Simulation summary

| crystal | case | method | remark | result |
|---|---|---|---|---|
| rhombohedral BTO | Zn_Ba | r2SCAN meta-GGA | - | Q_Bader(Zn), q = +4 1.43 e; Q_Bader(Zn), q = +2 1.37 e; Q_Bader(Zn), q = 0 1.33 e |
| ZnF2(101) | top Zn atom (originally bonded to 5 F) carrying 2 hfac (the surface has 2 F fewer), 1.32 nm² cell | r2SCAN+rVV10 | a state may be metastable | Bader charge of the Zn atom 1.50 e; total Bader charge of the ligands -1.46 e; outward displacement of the Zn atom 0.21 Å; shortest Zn–surface bond length 2.00 Å; number of unbroken bonds between the Zn atom and the surface 3 |